| formula | symmetry | system | functional | remark | result |
|---|---|---|---|---|---|
| MnPtSe4 (manganese platinum selenide) | C2/m | 2D sheet, 1 ML | HSE | not the ground state | magnetic moment per atom 0.5 Bohr magnetons per atom |
| Fr3KCl4 (francium potassium chloride) | Cmmm | - | PET-MAD-S 1.6+D3(BJ) (machine-learned potential) | - | formation enthalpy -2.2 eV atom⁻¹ |
| MgMnCu2S4 (magnesium manganese copper sulfide) | I-42m | (100) surface, 5.3 Å thick | GGA-PBEsol | - | surface formation energy 1.0 J/m2 |
| CaCu2Al | R3m | (11-20) surface, 10.4 Å film | LDA | - | vacuum work function 4.0 eV |
| ZrTe3 | P21/m | sheet, 1 layer | LDA | - | DOS within ~0.2 eV of EF 0.312 states/eV per atom |
| intermetallic CuSn2 | Pnma | (001) surface, 17.6 Å thick | SG4 | doubtful: it includes the strain energy of another functional's geometry | surface formation energy 0.6 J/m2 |
| FeAl6Si2 (iron aluminum silicide) | P-62m | (10-10) surface, 11.5 Å thick | MACE-MPA-0 (machine-learned potential) | - | surface formation energy 0.9 J/m2 |
| KLiO (potassium lithium oxide) | Cmce | - | GW (G₀W₀@PBE) | - | calculated energy band gap 4.1 eV |
| KCrO2 | C2/m | Sn substituting for Cr, 1 in 8 | revM11 | - | calculated highest occupied to lowest unoccupied eigenvalue gap 6.020 eV; largest on-site spin moment 2.950 Bohr magnetons |
| Hf2VS4Te2 | C2/m | - | rev-vdW-DF2 | - | V/N 24 Å^3/atom |
| W3MoGeSi7 | Imm2 | - | r2SCAN+SOC | - | DOS within ~0.4 eV of EF 0.111 states/eV per atom |
| Ca2PtO4 (calcium platinum oxide) | Pbam | (100) surface, 8.6 Å thick | HISS+SOC | doubtful: it includes the strain energy of another functional's geometry | surface formation energy 2.1 J/m2 |
| Ba4PbAt4 | C2/m | (110) surface, 9.6 Å thick | r²SCAN | - | ionisation energy 3.0 eV |
| intermetallic MoCo3Al2 | P4/mmm | (101) surface, 7.9 Å thick | HSE | - | vacuum work function 4.0 eV |
| K3SiTe3 | C2/m | neutral Si vacancy, 28-atom cell, from the pure elements | GGA-PBEsol | - | formation enthalpy 2.7 eV |
| Sr4Ag4TeS3Br4 | I4mm | - | HSE | doubtful: the cell and its end members may not have kept one structure | mixing enthalpy with respect to P4/nmm SrAgTeBr and P4/nmm SrAgSBr 14.60 meV/atom |